We ran r2SCAN on an O atom (bonded to 3 Ga at 1.85 to 2.16 Å) in amorphous In-Ga-Zn-O (In:Ga:Zn = 1:4:1) (defect-free, quenched sample 5) (remark: such values missed their lab check; a learned potential made the glass) and found that its oxygen-17 quadrupolar coupling C_Q is -6.03 MHz and its η_Q is 0.78.

When an O atom (bonded to 2 In and 1 Ga; to 2 In and 2 Ga without the defect; 3.10 Å from the defect) at interstitial H (charge +1; as a hydroxyl; nearest metals Ga at 2.2 Å, Ga at 2.4 Å, Ga at 2.5 Å, In at 2.9 Å and Ga at 3.3 Å) in a-In-Ga-O (cation ratio In:Ga = 1:2) is calculated with HSE06 on r2SCAN geometries (remark: such values missed their lab check; a learned potential made the glass), the oxygen-17 quadrupolar coupling C_Q is 4.68 MHz.

When an O atom (bonded to 1 Ga and 3 Zn; 2.72 Å from the defect) at an O vacancy (charge 0; the missing O was bonded to 2 Ga and 1 Zn; nearest metals Ga at 1.6 Å, Ga at 1.8 Å, Zn at 2.5 Å, Zn at 3.0 Å and Zn at 3.4 Å) in a-Ga-Zn-O (cation ratio Ga:Zn = 1:5) is calculated with HSE06 on r2SCAN geometries (remark: such values missed their lab check; a learned potential made the glass), the oxygen-17 quadrupolar coupling C_Q is -0.63 MHz.

We ran r2SCAN on an O atom (bonded to 2 In and 2 Ga at 1.88 to 2.41 Å) in a-In-Ga-O (cation ratio In:Ga = 2:1) (defect-free, quenched sample 5) (remark: such values missed their lab check; a learned potential made the glass) and found that its oxygen-17 quadrupolar coupling C_Q is 2.29 MHz and its η_Q is 0.89.

When an O atom (bonded to 4 Ga; 2.54 Å from the defect) at an O vacancy holding two H (charge 0; as two H on metals; the missing O was bonded to 1 In, 2 Ga and 1 Zn; nearest metals Ga at 2.0 Å, Ga at 2.2 Å, In at 2.3 Å, Zn at 2.8 Å and Ga at 3.4 Å) in amorphous In-Ga-Zn-O (In:Ga:Zn = 2:3:1) is calculated with HSE06 on r2SCAN geometries (remark: such values missed their lab check; a learned potential made the glass), the oxygen-17 quadrupolar coupling C_Q is 3.59 MHz.

We ran HSE06 on r2SCAN geometries on an O atom (bonded to 1 In and 3 Ga; to 1 In and 2 Ga without the defect; 3.67 Å from the defect) at interstitial H (charge -1; as a hydroxyl; nearest metals Ga at 2.6 Å, In at 2.7 Å, Ga at 2.8 Å, Ga at 3.1 Å and Ga at 3.2 Å) in a-In-Ga-O (cation ratio In:Ga = 1:5) (remark: such values missed their lab check; a learned potential made the glass; metals trap two of the electrons, and in HSE06 such forms are almost never as stable as charge +1; includes a lasting rearrangement of the glass) and found that its oxygen-17 quadrupolar coupling C_Q is -2.26 MHz.

When an O atom (bonded to 1 Ga and 2 Zn; 3.92 Å from the defect) at interstitial H (charge -1; as a hydroxyl; nearest metals Zn at 2.2 Å, Zn at 2.3 Å, Zn at 2.4 Å, Zn at 2.5 Å and Zn at 2.8 Å) in a-Ga-Zn-O (cation ratio Ga:Zn = 1:1) is calculated with LAK on r2SCAN geometries (remark: such values missed their lab check; a learned potential made the glass; metals trap two of the electrons; includes a lasting rearrangement of the glass), the oxygen-17 quadrupolar coupling C_Q is 3.12 MHz.

We ran r2SCAN on an O atom (neighbours Zn at 1.94 Å (which has 4 O), Zn at 1.99 Å (4 O), In at 2.11 Å (5 O), In at 2.30 Å (5 O); 2.43 Å from the defect) at an O vacancy holding one H (charge +1; as H on metal; the missing O was bonded to 2 In and 2 Zn; nearest metals Zn at 2.0 Å, In at 2.2 Å, Zn at 2.3 Å, In at 2.4 Å and In at 2.8 Å) in a-In-Zn-O (cation ratio In:Zn = 1:5) (remark: such values missed their lab check; a learned potential made the glass) and found that its oxygen-17 quadrupolar coupling C_Q is -1.49 MHz and its η_Q is 0.62.

When an O atom (bonded to 1 In, 1 Ga and 2 Zn; 3.04 Å from the defect) at an O vacancy holding one H (charge +1; as H on metal; the missing O was bonded to 2 In and 1 Ga; nearest metals In at 2.0 Å, Ga at 2.0 Å, In at 2.1 Å, Ga at 3.2 Å and Zn at 3.6 Å) in amorphous In-Ga-Zn-O (In:Ga:Zn = 2:1:2) is calculated with HSE06 on r2SCAN geometries (remark: such values missed their lab check; a learned potential made the glass; includes a lasting rearrangement of the glass; the sign means little, as η is near 1), the oxygen-17 quadrupolar coupling C_Q is 2.37 MHz.

When an O atom (bonded to 3 In and 1 Ga at 1.89 to 2.36 Å) in amorphous In-Ga-Zn-O (In:Ga:Zn = 3:2:1) (defect-free, quenched sample 5) is calculated with HSE06 on r2SCAN geometries (remark: such values missed their lab check; a learned potential made the glass), the oxygen-17 quadrupolar coupling C_Q is 3.34 MHz.

When an O atom (bonded to 2 Ga and 1 Zn; 2.38 Å from the defect) at interstitial H (charge -1; as H on metal; nearest metals Ga at 1.6 Å, Ga at 1.6 Å, Ga at 2.9 Å, Ga at 3.0 Å and Ga at 3.3 Å) in a-Ga-Zn-O (cation ratio Ga:Zn = 5:1) is calculated with r2SCAN (remark: such values missed their lab check; a learned potential made the glass; usually not the lowest form at this charge), the oxygen-17 quadrupolar coupling C_Q is 6.51 MHz and the η_Q is 0.42.

We ran HSE06 on r2SCAN geometries on an O atom (bonded to 3 Ga at 1.88 to 1.95 Å) in amorphous-phase Ga2O3 (defect-free, quenched sample 6) (remark: such values missed their lab check; a learned potential made the glass) and found that its oxygen-17 quadrupolar coupling C_Q is 5.82 MHz.

We ran LAK on r2SCAN geometries on an O atom (neighbours Ga at 1.82 Å (which has 4 O), Ga at 1.91 Å (4 O), Ga at 1.92 Å (4 O); 1.72 Å from the defect) at an O vacancy (charge +2; the missing O was bonded to 2 Ga and 1 Zn; nearest metals Ga at 1.8 Å, Zn at 2.3 Å, Ga at 2.4 Å, Ga at 3.1 Å and Ga at 3.1 Å) in a-Ga-Zn-O (cation ratio Ga:Zn = 2:1) (remark: such values missed their lab check; a learned potential made the glass) and found that its oxygen-17 quadrupolar coupling C_Q is 6.28 MHz and its η_Q is 0.04.

When an O atom (bonded to 1 Ga and 3 Zn; to 3 Zn without the defect; 1.97 Å from the defect) at interstitial H (charge -1; as a hydroxyl; nearest metals Zn at 2.4 Å, Zn at 2.5 Å, Zn at 2.6 Å, Zn at 2.6 Å and Ga at 3.2 Å) in a-Ga-Zn-O (cation ratio Ga:Zn = 1:2) is calculated with LAK on r2SCAN geometries (remark: such values missed their lab check; a learned potential made the glass; metals trap two of the electrons, and in HSE06 such forms are almost never as stable as charge +1; includes a lasting rearrangement of the glass), the oxygen-17 quadrupolar coupling C_Q is -1.48 MHz.

We ran r2SCAN on an O atom (bonded to 1 In, 2 Ga and 1 Zn; 3.88 Å from the defect) at an O vacancy with one H 2.4 Å away (charge -1; as H on metal; the missing O was bonded to 3 Ga; the metals nearest to the vacant site are Ga at 1.4 Å, Zn at 2.0 Å, Ga at 2.3 Å, Zn at 3.0 Å and Ga at 3.2 Å) in amorphous In-Ga-Zn-O (In:Ga:Zn = 1:2:1) (remark: such values missed their lab check; a learned potential made the glass; metals trap two of the electrons, and in HSE06 such forms are almost never as stable as charge +1) and found that its oxygen-17 quadrupolar coupling C_Q is 1.97 MHz and its η_Q is 0.62.

We ran LAK on r2SCAN geometries on an O atom (bonded to 2 In and 2 Zn; 3.38 Å from the defect) at interstitial H (charge -1; as a hydroxyl; nearest metals In at 2.2 Å, Zn at 2.3 Å, Zn at 2.3 Å, Zn at 2.5 Å and Zn at 2.8 Å) in amorphous In-Zn oxide (In:Zn = 1:1) (remark: such values missed their lab check; a learned potential made the glass; it may ionize in a larger cell; metals trap two of the electrons, and in HSE06 such forms are almost never as stable as charge +1) and found that its oxygen-17 quadrupolar coupling C_Q is 3.02 MHz.

We ran r2SCAN on an O atom (bonded to 3 In and 1 Ga; 2.63 Å from the defect) at an O vacancy (charge 0; the missing O was bonded to 2 In, 1 Ga and 1 Zn; nearest metals Zn at 1.7 Å, Ga at 1.7 Å, In at 2.4 Å, In at 2.4 Å and Ga at 3.3 Å) in amorphous In-Ga-Zn-O (In:Ga:Zn = 4:1:1) (remark: such values missed their lab check; a learned potential made the glass) and found that its oxygen-17 quadrupolar coupling C_Q is 2.48 MHz and its η_Q is 0.76.

We ran LAK on r2SCAN geometries on an O atom (bonded to 3 In and 1 Zn; 3.05 Å from the defect) at an O vacancy with one H 2.7 Å away (charge -1; as H on metal; the missing O was bonded to 3 In; the metals nearest to the vacant site are Ga at 1.6 Å, In at 2.1 Å, In at 2.1 Å, In at 2.2 Å and In at 3.9 Å) in amorphous In-Ga-Zn-O (In:Ga:Zn = 10:1:1) (remark: such values missed their lab check; a learned potential made the glass; it may ionize in a larger cell; metals trap two of the electrons, and in HSE06 such forms are almost never as stable as charge +1) and found that its oxygen-17 quadrupolar coupling C_Q is 2.05 MHz.

When an O atom (bonded to 4 In; 3.58 Å from the defect) at an O vacancy (charge +2; the missing O was bonded to 2 In and 1 Ga; nearest metals In at 2.3 Å, Ga at 2.3 Å, In at 2.4 Å, Ga at 3.2 Å and In at 3.4 Å) in a-In-Ga-O (cation ratio In:Ga = 3:1) is calculated with LAK on r2SCAN geometries (remark: such values missed their lab check; a learned potential made the glass; includes a lasting rearrangement of the glass; the sign means little, as η is near 1), the oxygen-17 quadrupolar coupling C_Q is -1.84 MHz.

When an O atom (neighbours Ga at 1.85 Å (which has 4 O), In at 2.11 Å (6 O), In at 2.19 Å (4 O); 2.78 Å from the defect) at interstitial H (charge -1; as H on metal; nearest metals In at 1.8 Å, In at 1.9 Å, In at 3.1 Å, In at 3.3 Å and Ga at 3.4 Å) in amorphous In-Ga-Zn-O (In:Ga:Zn = 3:1:1) is calculated with r2SCAN (remark: such values missed their lab check; a learned potential made the glass; usually not the lowest form at this charge), the oxygen-17 quadrupolar coupling C_Q is -4.47 MHz and the η_Q is 0.88.

We ran LAK on r2SCAN geometries on an O atom (bonded to 1 In and 3 Zn; 3.08 Å from the defect) at interstitial H (charge -1; as a hydroxyl; nearest metals Zn at 2.3 Å, Zn at 2.3 Å, Zn at 2.5 Å, Zn at 2.6 Å and Zn at 2.8 Å) in amorphous In-Ga-Zn-O (In:Ga:Zn = 2:1:3) (remark: such values missed their lab check; a learned potential made the glass; metals trap two of the electrons, and in HSE06 such forms are almost never as stable as charge +1; includes a lasting rearrangement of the glass) and found that its oxygen-17 quadrupolar coupling C_Q is 1.20 MHz.

When an O atom (bonded to 2 Ga and 1 Zn; 2.56 Å from the defect) at an O vacancy holding one H (charge -1; as H on metal; the missing O was bonded to 2 In, 1 Ga and 1 Zn; nearest metals In at 1.7 Å, Ga at 2.0 Å, In at 2.4 Å, Zn at 2.7 Å and Zn at 3.4 Å) in reduced-density amorphous InGaZnO4 (ρ = 4.75 g cm⁻³) is calculated with LAK on r2SCAN geometries (remark: such values missed their lab check; a learned potential made the glass; it may ionize in a larger cell; metals trap two of the electrons, and in HSE06 such forms are almost never as stable as charge +1), the oxygen-17 quadrupolar coupling C_Q is 3.86 MHz.

We ran HSE06 on r2SCAN geometries on an O atom (bonded to 2 In and 2 Zn; 3.28 Å from the defect) at an O vacancy holding two H (charge 0; as two H on metals; the missing O was bonded to 3 In and 1 Zn; nearest metals In at 1.7 Å, Zn at 2.3 Å, In at 2.4 Å, In at 2.7 Å and In at 3.6 Å) in amorphous In-Zn oxide (In:Zn = 1:3) (remark: such values missed their lab check; a learned potential made the glass) and found that its oxygen-17 quadrupolar coupling C_Q is 2.37 MHz.

We ran LAK on r2SCAN geometries on an O atom (bonded to 4 In; 3.57 Å from the defect) at an O vacancy (charge 0; the missing O was bonded to 4 In; nearest metals In at 2.0 Å, In at 2.1 Å, In at 2.3 Å, In at 2.8 Å and In at 3.4 Å) in amorphous-phase In2O3 (remark: such values missed their lab check; a learned potential made the glass; the structure isn't a minimum in HSE06; it may ionize in a larger cell) and found that its oxygen-17 quadrupolar coupling C_Q is -1.74 MHz.

When an O atom (bonded to 1 Ga and 3 Zn at 1.83 to 2.05 Å) in amorphous In-Ga-Zn-O (In:Ga:Zn = 1:1:2) (defect-free, quenched sample 7) is calculated with HSE06 on r2SCAN geometries (remark: such values missed their lab check; a learned potential made the glass), the oxygen-17 quadrupolar coupling C_Q is -1.98 MHz.

When an O atom (bonded to 3 In and 1 Ga at 1.86 to 2.43 Å) in amorphous In-Ga oxide (In:Ga = 1:1) (defect-free, quenched sample 7) is calculated with r2SCAN (remark: such values missed their lab check; a learned potential made the glass; the sign means little, as η is near 1), the oxygen-17 quadrupolar coupling C_Q is -2.62 MHz and the η_Q is 0.93.

When an O atom (bonded to 3 In; 2.85 Å from the defect) at interstitial H (charge -1; as H on metal; nearest metals In at 1.9 Å, In at 2.0 Å, Zn at 2.7 Å, In at 2.9 Å and In at 3.5 Å) in a-In-Zn-O (cation ratio In:Zn = 5:1) is calculated with LAK on r2SCAN geometries (remark: such values missed their lab check; a learned potential made the glass; usually not the lowest form at this charge; includes a lasting rearrangement of the glass), the oxygen-17 quadrupolar coupling C_Q is 4.11 MHz.

We ran HSE06 on r2SCAN geometries on an O atom (bonded to 2 In and 3 Zn at 2.07 to 2.31 Å) in a-In-Zn-O (cation ratio In:Zn = 1:2) (defect-free, quenched sample 4) (remark: such values missed their lab check; a learned potential made the glass) and found that its oxygen-17 quadrupolar coupling C_Q is 2.70 MHz.

We ran HSE06 on r2SCAN geometries on an O atom (bonded to 3 In; 3.30 Å from the defect) at interstitial H (charge +1; as a hydroxyl; nearest metals In at 2.6 Å, In at 2.6 Å, In at 2.9 Å, In at 3.4 Å and In at 3.5 Å) in a-In-Zn-O (cation ratio In:Zn = 2:1) (remark: such values missed their lab check; a learned potential made the glass) and found that its oxygen-17 quadrupolar coupling C_Q is 4.44 MHz.

We ran r2SCAN on an O atom (bonded to 3 In and 1 Ga; 3.34 Å from the defect) at an O vacancy with one H 2.6 Å away (charge -1; as H on metal; the missing O was bonded to 2 In and 2 Zn; the metals nearest to the vacant site are In at 1.6 Å, In at 1.9 Å, Zn at 2.6 Å, Zn at 2.7 Å and Zn at 2.9 Å) in amorphous In-Ga-Zn-O (In:Ga:Zn = 5:1:6) (remark: such values missed their lab check; a learned potential made the glass; it may ionize in a larger cell; metals trap two of the electrons, and in HSE06 such forms are almost never as stable as charge +1; the sign means little, as η is near 1) and found that its oxygen-17 quadrupolar coupling C_Q is 2.97 MHz and its η_Q is 0.90.